DFT results

substrate-free HfO2 film 8 cation layers thick, cut parallel to the (112) plane of the tetragonal P42/nmc crystal, indexing cell 3.6 Å × 3.6 Å × 5.2 Å, H2O uptake of 4 per 36 Å² per side / r2SCAN on r2SCAN+rVV10 geometries (remark: the same calculation in r2SCAN+rVV10 missed its lab check; it may have no barrier to the lower form; only metastable) / surface energy (mean of both faces, relative to the crystal and free H2O at 0 K) -0.61 J/m2 / E_ads per H2O on the clean slab (negative if exothermic) -1.385 eV
splitting of adsorbed SiHCl into adsorbed SiCl and one hydrogen adatom on the silicon-terminated (210) face of TiSi (axis lengths b < c < a) / RPBE//rev-vdW-DF2 (remark: not checked against measurements) / reaction energy at infinite separation of the adsorbed species 0.29 eV
Ce-doped polar orthorhombic ZrO2 (Pca2₁) with Ce on 6.25% of cation sites, film orientation (111), biaxial strain 0%, one Zr30Ce2O64 SQS, switching path: uniform, via Pbcm, oxygen through the cation planes / DFT (LDA) (remark: not checked against measurements) / switching barrier Eb 137.2 meV per formula unit / energy of the switched state referenced to the as-built state, dopants staying on the same sites -0.1 meV per formula unit / Psp (half the switching charge along c) 68.3 μC/cm2
post-reaction complex of the ligand exchange Co(CH2CHCH2)(CO)3 + SiH2Cl2 → CoH(CO)3 + SiHCl2CH2CHCH2 in the gas phase, in the singlet electronic state / ωB97X-D3(BJ) / Si–C distance (bond formed in the reaction) 1.86 Å / Mayer bond order of the Si–C bond formed in the reaction 1.09
cubic yttrium sesquioxide (Ia-3, #206), Pd in an interstitial position / DD-RSH-CAM (remark: a lower state may be missing; less sure for a partly filled d or f shell; the carriers may be the host's own; a charge may not be stable; the host's gap may be too wide; this method missed its lab check) / transition level ε(-3/-2) measured from the VBM 6.66 eV / transition level ε(-3/-2) measured down from the CBM 0.42 eV
the gas-phase dissociative ionization e⁻ + 1-C4H8 → C2H5 + C2H3⁺ + 2 e⁻, parent molecule: 1-butene / r2SCAN-D4//ωB97X-D3(BJ) / thermochemical reaction threshold ΔE(0 K) 12.60 eV
TiAlN2 (I4_1/amd, #141), O(i) migration, in its equilibrium configuration O kicks out a host N atom and occupies its site / r2SCAN+rVV10 on rescaled r2SCAN geometries (remark: not checked against measurements; by separate channels that join only at a higher energy) / migration energy Em within the (001) plane excluding ZPE 2.37 eV / ZPE-corrected (001) in-plane migration barrier (ZPE from r2SCAN) 2.36 eV
H at an interstitial site in amorphous In-Ga-Zn oxide (In:Ga:Zn = 1:4:1 at. ratio), average over sites / DD-PBE0 (remark: a learned potential made the glass; not checked against measurements; some of its traps are shallow in r2SCAN, and may ionise in a larger cell) / transition level ε(-1/+1) measured down from the CBM 0.12 eV / (+1/-1) charge transition level below the conduction band minimum, after any downhill hop in each charge state 0.10 eV
a-In–Ga–Zn–O with cation ratio In:Ga:Zn = 1:3:6, O atom (bonded to 1 Ga and 2 Zn; 3.00 Å from the defect) at interstitial H (charge +1; as a hydroxyl; nearest metals Ga at 2.4 Å, Zn at 2.4 Å, Ga at 2.6 Å, In at 2.9 Å and Ga at 3.1 Å) / LAK on r2SCAN geometries (remark: such values missed their lab check; a learned potential made the glass) / ¹⁷O QCC (C_Q) 4.74 MHz
reaction Ta(N(CH3)2)* → Ta* + N(CH3)2* on N-terminated ε-TaN(10-11) / rev-vdW-DF2 / Ta-N bond length in the transition state (breaking bond) 3.00 Å / modulus of the imaginary harmonic frequency of the transition structure on a rigid slab 102 1/cm / net QTAIM charge on the adsorbate in the transition state 0.42 e / E_ZPE(TS) − E_ZPE(IS) -0.01 eV
alpha-quartz silicon(IV) oxide (P3_221, #154), Sn on the Si site, lowest formation energy configuration for each q / DD-r2SCAN (remark: not checked against measurements) / Ω_rel at q = 0 13.4 Å³ / formation energy sensitivity to equibiaxial tensile strain in the (001) plane for the defect with charge 0, ∂E_form/∂ε -54 meV/% / lowest slope of formation energy vs. tensile strain among defect orientations, uniaxial stress along [100], charge 0 -41 meV/% / strain derivative of the defect formation energy for uniaxial stress along [100] (tensile strain positive), charge state 0, maximum over defect orientations 14 meV/%
the gas-phase dissociative ionization e⁻ + (SiF3)2O → SiF3O⁺ + SiF3 + 2 e⁻, parent molecule: hexafluorodisiloxane / ωB97M-V//ωB97X-D3(BJ) (remark: not checked against measurements) / thermochemical reaction threshold ΔE(0 K) 19.07 eV
isolated system of one neutral carbon atom and one neutral indium atom, lowest state found, E(AB) − E(A) − E(B) / scalar-relativistic PBE0 (remark: not checked against measurements) / interatomic potential energy U(r) at r = 0.15 Å 9676.9 eV / interatomic potential energy U(r) at r = 0.2 Å 5676.6 eV / interatomic potential energy U(r) at r = 0.25 Å 3553.2 eV / interatomic potential energy U(r) at r = 0.3 Å 2327.6 eV / interatomic potential energy U(r) at r = 0.35 Å 1596.2 eV / interatomic potential energy U(r) at r = 0.4 Å 1142.1 eV
Ge (Fd-3m) with Si on 1.85% of the Ge sites (8.1×10²⁰ cm⁻³), periodic array of neutral dopants, at the undoped r2SCAN lattice, no spin-orbit coupling, conduction band edge taken at L / LAK on r2SCAN geometries (remark: not checked against measurements) / v_doped/v_undoped (conduction band velocity, supercell folding corrected, at the filling level for one electron per dopant) 0.99 / fraction of spectral weight remaining in the unfolded conduction band at the one-electron-per-dopant filling level 99 % / relative Si weight in conduction-band states at the one-electron-per-dopant filling level 1.8 % / wavefunction weight of the undoped conduction band on the replaced atom, at the nominal Fermi level for one electron per impurity atom 1.9 %
splitting of surface-bound CH3CH2C into surface-bound CH3CHC and one hydrogen adatom on the nickel/silicon-terminated (010) face of NiSi (b the shortest axis, c the longest) / harmonic transition-state theory on rev-vdW-DF2 (remark: this method missed its lab check on barriers) / log10 of the forward rate coefficient in s⁻¹ at 200 °C 7.9 / log10 of the forward rate coefficient in s⁻¹ at 300 °C 8.7 / log10 of the forward rate coefficient in s⁻¹ at 400 °C 9.3 / log₁₀(k_−1/s⁻¹), reverse step, per site with θ = 1 for each reacting adsorbate, T = 300 °C 6.3
H–Si(111) (one Si–H bond per surface Si), band of the symmetric Hf-Cl stretch of Cl bonded to Hf (one mode per cell) at the reacting site after the step Si-H* + HfCl4 → Si-HfCl3* + HCl, supercell cross-section 1.2 nm² / r2SCAN+rVV10 (remark: not checked against measurements; this method's intensities are noisy on Si and Ge, and weak ones by twofold or more; the product may have lower forms) / IR band intensity per simulation cell (electric field along the surface normal) 13 km/mol